transition-state theory with Eckart tunneling on PW6B95-D3(BJ)//ωB97X-D3(BJ) predicts that the gas-phase ligand exchange WO2Cl2 + HN(CH3)2 → WO2(N(CH3)2)Cl + HCl (remark: the same calculation in ωB97M-V missed its lab check on rates) has a common logarithm of the high-pressure limiting rate coefficient in cm³ molecule⁻¹ s⁻¹ at 100 °C of -20.7, a common logarithm of the high-pressure limiting rate coefficient in cm³ molecule⁻¹ s⁻¹ at 200 °C of -19.5, a common logarithm of the high-pressure limiting rate coefficient in cm³ molecule⁻¹ s⁻¹ at 300 °C of -18.6 and a common logarithm of the high-pressure limiting rate coefficient in cm³ molecule⁻¹ s⁻¹ at 400 °C of -17.9.